the gas-phase reaction TiCl3Br → TiCl3 + Br; a collision-limit estimate on ωB97M(2)//PBE0-D3(BJ) (remark: not checked against measurements); upper limit of log10 k∞ (k∞ in s⁻¹) at 200 °C -18.1; upper limit of log10 k∞ (k∞ in s⁻¹) at 300 °C -12.0; upper limit of log10 k∞ (k∞ in s⁻¹) at 400 °C -7.8